Simulation summary

Crystal & Space group & Case & Method & Remark & Result \\
\hline
3C-carborundum & - & beryllium on the silicon site, charge -1, 1 unpaired electron, no free-carrier scattering, 1e20 defects/cm³ & HSE06 (partly with r2SCAN force constants) + T-matrix and Boltzmann transport & the same calculation in r2SCAN missed its lab check on dopants that give free carriers; the defect's scattering is probably a little low; leaves out scattering by the defect's spin or reorientation; may not be converged in the phonon mesh; from a small supercell, whose images affect the defect strongly & lattice thermal conductivity at 300 K (with only the defect's force-constant change) 277 W/(m K) \\
IGZO & R3m & antimony on the gallium site, ordered model, neutral, 1e20 defects/cm³, averaged over directions & PBEsol (partly with r2SCAN force constants) + T-matrix and Boltzmann transport & the same calculation in r2SCAN missed its lab check; the real, disordered material conducts heat much less well & lattice thermal conductivity at 300 K (free paths limited by boundaries to 20 nm) 4.52 W/(m K); lattice thermal conductivity at 300 K (free paths limited by boundaries to 100 nm) 7.05 W/(m K); lattice thermal conductivity at 300 K (free paths limited by boundaries to 1000 nm) 10.9 W/(m K) \\
β-gallium sesquioxide & C2/m & iron interstitial, charge +1, 3 unpaired electrons, no free-carrier scattering, 1e20 defects/cm³, axes b < c < a & HSE06 (partly with r2SCAN force constants) + T-matrix and Boltzmann transport & the same calculation in r2SCAN missed its lab check on dopants that give free carriers; the defect's scattering is probably a little low; leaves out scattering by the defect's spin or reorientation; rough, as an atom is too loosely held to be harmonic & lattice thermal conductivity at 300 K (along a) 9.42 W/(m K); lattice thermal conductivity at 300 K (along b) 14.9 W/(m K); lattice thermal conductivity at 300 K (perpendicular to a and b) 12.9 W/(m K) \\
aluminium nitride & - & hydrogen on the nitrogen site, charge -1, 1 unpaired electron, H relaxed off the site, like an interstitial beside a vacancy, no free-carrier scattering, 1e20 defects/cm³, averaged over directions & r2SCAN + T-matrix and Boltzmann transport & this method missed its lab check on dopants that give free carriers; leaves out scattering by the defect's spin or reorientation; the change in the bonds probably reaches beyond the atoms calculated & lattice thermal conductivity at 300 K (with only the defect's mass change) 325 W/(m K) \\